gas-phase dissociative electron attachment e⁻ + SbCl2(NHMe) → SbCl2⁻ + NHMe
functional: ωB97M-V//ωB97X-D3(BJ)
remark: not checked against measurements; a ground state's spin is unsure
thermochemical threshold energy at 0 K: 0.73 eV

gas-phase dissociative ionization e⁻ + AuMe2(PMe3) → AuMe(PMe3) + CH3⁺ + 2 e⁻
functional: r2SCAN-D4//ωB97X-D3(BJ)
remark: not checked against measurements
thermochemical threshold energy at 0 K: 10.39 eV

gas-phase DEA reaction HfCl$_{4}$(C$_{2}$H$_{4}$) + e⁻ → HfCl$_{3}$(C$_{2}$H$_{4}$) + Cl⁻
functional: r2SCAN-D4//ωB97X-D3(BJ)
remark: not checked against measurements
thermochemical threshold energy at 0 K: 0.45 eV

gas-phase DEA reaction HCS + e⁻ → CH + S⁻
functional: CCSD(T)//ωB97X-D3(BJ)
remark: not checked against measurements
thermochemical threshold energy at 0 K: 3.90 eV

gas-phase dissociative electron attachment e⁻ + MoCp2(NH2)2 → MoCp2(NH2) + NH2⁻
functional: B2GP-PLYP-D3(BJ)//ωB97X-D3(BJ)
remark: not checked against measurements
thermochemical threshold energy at 0 K: 1.51 eV

the gas-phase dissociative electron attachment e⁻ + CF3CH=CF2 → CF3CHCF + F⁻, parent molecule: 1,1,3,3,3-pentafluoropropene
functional: PBE0-D3(BJ)//ωB97X-D3(BJ)
remark: not checked against measurements
thermochemical threshold energy at 0 K: 2.18 eV

the gas-phase dissociative electron attachment e⁻ + Zn(SiCl3)Cl → ZnCl⁻ + SiCl3
functional: r2SCAN-D4//ωB97X-D3(BJ)
remark: not checked against measurements
thermochemical threshold energy at 0 K: 0.83 eV

Mo(CO)⁺ formation from gas-phase MoBr(CO) (e⁻ + MoBr(CO) → Mo(CO)⁺ + Br + 2e⁻)
functional: B2GP-PLYP-D3(BJ)//ωB97X-D3(BJ)
remark: not checked against measurements
thermochemical threshold energy at 0 K: 10.54 eV